compound	case	method	remark	HOMO level of the slab before the etch step (E_vac = 0) [eV]	energy of the lowest unoccupied state of the initial slab, referenced to vacuum [eV]	vacuum-referenced energy of the slab's highest occupied state after reaction and desorption of any volatile product [eV]	E_LUMO of the reacted slab (E_vac = 0, any gas product removed) [eV]
(2×1) Si(100) with one chlorine atom chemisorbed on each atom of the surface dimers	etch step (*Ge)(*Si)(*SiCl)SiCl + Cl2(g) → (*Si)(*SiCl)SiCl2 + *GeCl (Cl2 breaking the Si-Ge back bond; Ge in place of one of the site's Si neighbours), 1.18 nm² cell	r2SCAN+rVV10	its k-points omit Γ, so the gap may be too wide	-6.18	-4.68	-6.25	-4.64